First-principles data

When the (100) facet of monoclinic tungsten diphosphide (11.1 Å thin film) is calculated with GGA-PBE, the mean density of states in a window of roughly ±0.2 eV centred on E_F is 0.428 states/eV per atom.

We ran GGA-PBEsol on the (001) facet of SnGe2O6 in C2/c (8.0 Å thin film) and found that its ionization energy is 7.06 eV.

When a neutral Ga-on-Te antisite in Ga2TeSe in P63mc (32-atom cell) is calculated with PBE+D3 (remark: doubtful: the moment doesn't fit the electron count, so bands are partly filled on this k-mesh), the total spin magnetic moment of the cell is 0.778 μB and the largest local spin magnetic moment μ_spin is 0.225 μB.

When HfSnO4 in I4_1/amd is calculated with PBEsol0, the calculated largest eigenvalue gap in the neighborhood of the Fermi level is 4.692 eV and the calculated energy gap between occupied and unoccupied states is 4.692 eV.

When a neutral V_O center (next to 2 Al, 1 Ga and 1 In) in InGa2AlO6 in Cm (30 atoms per supercell) is calculated with GGA-PBEsol, the mean outward relaxation of the nearest neighbours around the defect is -0.020 Å and the largest atomic shift in the host crystal is 0.316 Å.

We ran GGA-PBE on the (100) facet of NbWCr2N2 in P4/nmm (4.5 Å thin film) (remark: doubtful) and found that its nearest-neighbor distance averaged over all atoms is 1.937 Å, its geometric slab thickness excluding atomic radii is 3.179 Å and its shortest interatomic distance d_min is 1.842 Å.

We ran GGA-PBEsol on the (110) facet of Ca3CdO4 in P4/mmm (4.8 Å thin film) and found that its electron affinity (EA) is 2.23 eV.

We ran GGA-PBE on m-lithium zirconium oxide and found that its volume per atom is 10.4 Å3/atom.

When Co2Pt3Ni in C2/m is calculated with GGA-PBEsol, the lattice parameter a is 13.71 Å, the b-axis length is 2.667 Å, the unit cell dimension c is 4.496 Å, the crystallographic density D_x is 16.16 g/cc, the nearest-neighbor distance averaged over all atoms is 2.582 Å and the conventional-cell β is 107.8 degrees.

We ran GGA-PBE on the (110) facet of CoNiSi2 in Pmc2_1 (8.2 Å thin film) (remark: doubtful: it includes the strain energy of another functional's geometry) and found that its surface energy per unit area is 1.79 J/m2.

We ran GGA-PBEsol on HfTi2Nb3C3N3 in Cm and found that its crystallographic density D_x is 8.235 g/cc, its nearest-neighbor distance averaged over all atoms is 2.146 Å, its lattice parameter a is 13.50 Å, its b-axis length is 3.107 Å, its unit cell dimension c is 6.234 Å and its conventional-cell β is 103.3 degrees.

We ran HSE06@PBE on a (010) film of K2Au2GeSe4 (~10 Å thick, indexed on the ordered crystal's axes) and found that its calculated band-gap energy is 2.25 eV.

When Lu4Al3GaO12 in R3 is calculated with MS2, the m_e* is 0.39 mₑ.

We ran GGA-PBE on a neutral As_Ge center in GeAlAsSe in P4/mmm (32 atoms per supercell) and found that its mean outward relaxation of the nearest neighbours around the defect is -0.010 Å and its largest atomic shift in the host crystal is 0.018 Å.

When a sheet of La2TeI2 in R-3m (2L) is calculated with vdW-DF-cx, the electron work function is 3.84 eV.

We ran GGA-PBEsol on the (001) facet of RhCo2 in Immm (15.4 Å thin film) and found that its spin polarization P close to the Fermi level is -41.44 % and its largest local spin magnetic moment μ_spin is 1.933 μB.